Calculated properties

Sr2Ca3LaTe6 (C2/m, monoclinic), strontium-site potassium, 1 in 6; r²SCAN; a-axis lattice constant: 20.08 angstrom; b lattice parameter: 4.592 angstrom; c: 9.240 angstrom; ⟨d⟩ from the doped site to its 6 NNs: 3.392 angstrom; relative change in mean atomic volume: 0.878 %
tetragonal SiS2 (I-42d), Nb substituting for Si, 1 in 8; PBEsol+DMFT; maximum dynamically screened moment of a d shell in the paramagnetic state: 0.885 μB; maximum short-time (τ = 0) d-shell moment: 1.714 μB